monolayer SnO on Os(0001)
functional: r2SCAN+rVV10 with HSE06 band edges
remark: this method failed a lab check: a barrier's change between two contacts, against spectra
Φ$_{Bn}$: 1.74 eV
Φ$_{Bp}$: 2.248 eV

interstitial F at the interface between SiO$_2$ and Si(001), modelled as abrupt, at a coverage of 1.69 × 10¹⁴ atoms cm⁻²
functional: HSE
remark: another sort of site lies lower; includes band bending; an idealized interface; this method failed its lab check
upward shift of the SiO$_2$ band edges relative to silicon caused by the dopant: 0.35 eV

WTe2 on ZrS2
functional: r2SCAN+rVV10 with HSE06 band edges
remark: unreliable, as it has next to no gap
conduction band offset of the top layer with respect to the bottom layer: 1.212 eV

cubic Li$_3$NbO$_4$ (100) with a tetragonal Ba$_3$In$_2$O$_6$ (001) overlayer
functional: r2SCAN+rVV10 with HSE06 band edges
valence band offset of the film with respect to the substrate: 1.36 eV
conduction band offset of the film with respect to the substrate: -2.01 eV

SrSnO$_3$/BaTiO$_3$ on BaTiO$_3$(001)
functional: a dielectric-dependent hybrid + SOC
remark: this method failed a lab check: barrier for electrons
conduction band offset of the second layer with respect to the first layer: -0.338 eV

Pt(111) on Ni2Si(210) (Co2Si structure)
functional: r2SCAN+rVV10
film–substrate separation: 1.74 Å

rhombohedral MoS$_2$ (0001) with an orthorhombic MgNb$_2$O$_6$ (100) overlayer
functional: r2SCAN+rVV10 with HSE06 band edges
valence band offset of the film with respect to the substrate: 0.06 eV
conduction band offset of the film with respect to the substrate: 3.83 eV

interface between Er$_3$Si$_5$ and Si (111), with interfacial Ag
functional: r2SCAN with HSE06 band edges
remark: this method failed its lab check; 4f levels left out
Φ$_{Bn}$: 0.18 eV
Φ$_{Bp}$: 0.94 eV

interface between PtCoO$_2$ and Ge (100)
functional: r²SCAN
interfacial energy: -1.70 J m-2

GaN with an amorphous Sr$_{0.9}$Tb$_{0.1}$O$_{1.05}$ overlayer
functional: r2SCAN with hybrid band edges
remark: a learned potential made the glass; 4f levels left out
valence band offset (VBO, barrier for holes from the semiconductor into the insulator): -0.123 eV

interface between Ta$_2$Ni and InAlAs$_2$ (001)
functional: r2SCAN with HSE06 band edges
remark: this method failed its lab check
Φ$_{Bn}$: 0.66 eV
Φ$_{Bp}$: 0.70 eV

orthorhombic RuAs$_2$ (010) with a tetragonal GeO$_2$ (101) overlayer
functional: r2SCAN+rVV10 with HSE06 band edges
valence band offset of the film with respect to the substrate: -2.56 eV
conduction band offset of the film with respect to the substrate: 0.19 eV

orthorhombic TaNi$_3$ (001) on monoclinic Ag$_2$ZnSiS$_4$ (010)
functional: r2SCAN+rVV10
remark: this method failed a lab check: work of separation
work of separation W$_{sep}$: 1.64 J m-2

interface between V$_3$B$_2$ and SiGe (110)
functional: r²SCAN
interfacial energy: 0.97 J m-2

cubic YPt$_2$ (111) on hexagonal Tl (0001)
functional: r2SCAN+rVV10
work of separation W$_{sep}$: 1.93 J m-2
shortest nearest-neighbour distance across the interface: 2.77 Å
ΔΦ (film relative to the substrate): 1.28 eV

Al(001) on MgB-ended MgB2(10−14) (aluminium diboride structure)
functional: r2SCAN+rVV10
work of separation W$_{sep}$: 1.93 J m-2
W$_{ad}$ (capped at 2γ_metal): 1.93 J m-2
wetting angle θ: 52 degrees
film–substrate separation: 1.79 Å